{"formula": "cubic lead telluride (PbTe2)", "sg": "Pa-3", "case": "(001) slab, 11.4 Å film", "xc": "WC", "remark": "doubtful: it includes the strain energy of another functional's geometry", "surface energy [J/m^2]": 0.23}
{"formula": "hexagonal SrHSBr(11-20) slab", "sg": "P63mc", "case": "4.7 Å film", "xc": "HSE12s", "remark": "doubtful: it includes the strain energy of another functional's geometry", "surface energy [J/m^2]": 0.26}
{"formula": "orthorhombic lanthanum platinum germanide (LaPt2Ge)", "sg": "Cmcm", "case": "(100) slab, 10.2 Å film", "xc": "r2SCAN", "surface energy [J/m^2]": 1.16}
{"formula": "orthorhombic intermetallic MnNi5(010) slab", "sg": "Cmmm", "case": "20.9 Å film", "xc": "MEAM (force field)", "surface energy [J/m^2]": 1.91}
{"formula": "Au2Ag", "sg": "Pnma", "case": "(100) surface, 11.6 Å film", "xc": "vdW-DF-C09", "surface energy [J/m^2]": 1.64}
{"formula": "LaNiAl4Ge2", "sg": "R-3m", "case": "(10-10) surface, 3.6 Å film", "xc": "PBEsol", "surface energy [J/m^2]": 1.47}
{"formula": "body-centered tetragonal tin(101) slab", "sg": "I4/mmm", "case": "12.8 Å film", "xc": "HSE06", "remark": "doubtful: it includes the strain energy of another functional's geometry", "surface energy [J/m^2]": 0.35, "experiment": "Sn (I41/amd): mean surface energy 0.685 J/m² (in Sn vapour, wire stretching)"}
{"formula": "ThPt2", "sg": "I4/mmm", "case": "(001) surface, 21.5 Å film", "xc": "r2SCAN", "surface energy [J/m^2]": 1.18}